{"compound": "amorphous Si3N4 with 4.3 NH2 and 4.3 NH per nm²", "system": "HfCl4 adsorbed on a full inhibitor layer of benzoic acid (bound by PhCOOH + NH2* → C7H5O2* + NH3; 4.3 per nm²), less one molecule per cell,, 1.16 nm² cell, gas at 10 Pa", "method": "transition-state theory on ωB97M-V//r²SCAN+rVV10", "remark": "not checked against measurements; one patch of a glass that a learned potential made; the slab has a lower form; with estimated vibrations", "log10 of the equilibrium site occupancy (fraction of sites) by the intact molecule at 250 °C, neglecting reactions": -6.4}
{"compound": "NiSi", "space_group": "Pnma", "system": "P(i) diffusion, resting state: P_Ni + kicked-out Ni", "method": "PBEsol on rescaled r²SCAN geometries", "remark": "not checked against measurements; reaching this path from the most stable site may cost more", "E_m along [010] (no ZPE) [eV]": 1.40, "diffusion barrier along [010] with r2SCAN zero-point correction [eV]": 1.39}